Computed values

PET-OMAD-S (machine-learned potential) run on lanthanum palladium telluride LaPd6Te2 (Cm, monoclinic), neutral V_{Pd} center (next to 4 La and 8 Pd), 36-atom cell, from the pure elements finished: defect formation enthalpy ΔHf = 0.5 eV
r²SCAN run on La4SbTe7 (P-4m2, tetragonal), neutral V_{Te} center (site 5 of 5), 24-atom cell, from the pure elements finished: defect formation enthalpy ΔHf = 3.6 eV
r2SCAN+SOC run on silver antimonide AgSb3 (R-3m, rhombohedral), neutral V_{Ag} center, 52-atom cell, Sb-rich (remark: doubtful: it includes the strain energy of another functional's geometry) finished: defect formation enthalpy ΔHf = 0.8 eV
GGA-PBEsol run on InGaN2 (R3m), neutral In-on-Ga antisite, 28-atom cell, from the pure elements finished: defect formation enthalpy ΔHf = 0.9 eV
rev-vdW-DF2 run on intermetallic Hf2RuAl3 (R-3m, rhombohedral), neutral Al_{Hf} center, 24-atom cell, from the pure elements (remark: doubtful: it includes the strain energy of another functional's geometry) finished: defect formation enthalpy ΔHf = 0.8 eV
PET-OMat-S (machine-learned potential) run on GaAlBP3 (P3m1, trigonal), neutral Al_{B} center, 54-atom cell, from the pure elements finished: defect formation enthalpy ΔHf = -1.9 eV
r2SCAN+rVV10 run on lanthanum yttrium scandium oxide La2Y2Sc2O9 (Cm, monoclinic), neutral Y_{La} center (site 1 of 2), 30-atom cell, from the pure elements finished: defect formation enthalpy ΔHf = -0.5 eV
r2SCAN+D3(BJ)-ATM run on Cu5AlP (P4/mmm), neutral Al vacancy, 28-atom cell, from the pure elements finished: defect formation enthalpy ΔHf = 2.1 eV
GGA-PBEsol run on V3Cr5 (Cmmm), neutral Cr vacancy (site 1 of 3), 32-atom cell, V-rich finished: defect formation enthalpy ΔHf = 4.0 eV
N12 run on barium platinum palladium bromide Ba4PtPdBr2 (P2/m, monoclinic), neutral V_{Pd} center, 32-atom cell, from the pure elements (remark: doubtful: it includes the strain energy of another functional's geometry) finished: defect formation enthalpy ΔHf = 0.8 eV
r2SCAN+SOC run on lead cadmium zinc selenide PbCdZn6Se8 (P-42m, tetragonal), neutral V_{Zn} center (site 2 of 3), 32-atom cell, from the pure elements (remark: doubtful: it includes the strain energy of another functional's geometry) finished: defect formation enthalpy ΔHf = 1.8 eV
r2SCAN+D4 run on intermetallic Ca2GaAl (Cmcm, orthorhombic), neutral V_{Al} center, 32-atom cell, from the pure elements finished: defect formation enthalpy ΔHf = 1.3 eV